DFT results

ωB97X-D3(BJ) gives the transition structure for formation of NbHBr4 and AlH2Br via gas-phase ligand exchange of NbBr5 with AlH3 (reaction step 2 of 2 on the singlet potential energy surface) a Nb–Br distance (bond broken in the reaction) of 2.78 Å, a Mayer bond order for the niobium–bromine bond that undergoes cleavage in the reaction of 0.55, an Al–H distance (bond broken in the reaction) of 1.87 Å, a Mayer bond order for the aluminum–hydrogen bond that undergoes cleavage in the reaction of 0.23, a Nb-H bond distance (bond that forms during the reaction) of 1.75 Å and a Mayer bond order (MBO) of the Nb–H bond created during the reaction of 0.69.
ωB97X-D3(BJ) predicts that gaseous NbBr2⁻ (quintet, anion of: niobium dibromide) (remark: a ground state's spin is unsure) has a centre-to-ligand Nb–Br distance of 2.581 Å and a bromine–niobium–bromine angle of 179 degrees.